YSc4Al2 (#166)
functional: DFT (r2SCAN)
mean Bader charge on yttrium atoms: 1.29 e
mean Bader charge on scandium atoms: 0.78 e
mean Bader charge on aluminum atoms: -2.21 e

CeCI (C2/m)
functional: hybrid DFT (HSE06)
largest unsigned sphere-projected magnetic moment among cerium sites: 0.94 μ_B

La2Pd4GaSi3 (#115)
functional: DFT (r2SCAN)
450 nm reflectance: 43 %
550 nm reflectance: 49 %
633 nm reflectance: 56 %
650 nm reflectance: 56 %

C8H18N12 (#2)
functional: r2SCAN+rVV10
C 2p orbital occupancy per atom: 2.6
centroid of the occupied C 2p PDOS (E_VBM = 0): -5.82 eV
H 1s orbital occupancy per atom: 0.6
centroid of the occupied H 1s PDOS (E_VBM = 0): -6.20 eV
N 2p orbital occupancy per atom: 3.4
centroid of the occupied N 2p PDOS (E_VBM = 0): -4.81 eV

La4As3S (#65)
functional: r2SCAN+rVV10
real part ε1 of the complex permittivity for 633 nm light: 9.5
absorptive part ε2 of the complex permittivity for 633 nm light: 5.9

Ni2V4O9 (#9)
functional: hybrid DFT (HSE06)
calculated E_gap: 1.61 eV

K2Mn2C12O12·2H2O (#14)
functional: r2SCAN+rVV10
volume scaling exponent of the magnetic moment: 0.04
B: 39.8 GPa

HfCo4Al (F-43m)
functional: DFT (r2SCAN)
bare conduction-electron plasma energy Ep: 3.07 eV
energy of the lowest-lying plasmon: 17.28 eV
plasmonic quality factor −ε1/ε2 at 633 nm: 0.24
absorptance averaged over the solar spectrum in the opaque limit: 39 %
daylight transmittance of a 10 nm film: 22 %
average imaginary part of the interband relative permittivity (800–2500 nm): 53

KMo6S8 (R-3)
functional: DFT (r2SCAN)
ρ × λ (worst axis): 46.6 ×10⁻¹⁶ Ω m²
current spin polarisation P: 8 %

Na2LaInCl6 (R3)
functional: r2SCAN+rVV10
nearest-neighbour Na–Cl distance: 2.72 angstrom
nearest-neighbour La–Cl distance: 2.80 angstrom
nearest-neighbour In–Cl distance: 3.08 angstrom

V4W4Mo3 (#139)
functional: DFT (r2SCAN)
ρ × λ (worst axis): 11.6 ×10⁻¹⁶ Ω m²

Sb5Se5S2 (C2/m)
functional: r2SCAN+rVV10
⟨V_Bader⟩(Sb): 23.5 Å³
⟨V_Bader⟩(Se): 30.4 Å³
⟨V_Bader⟩(S): 27.5 Å³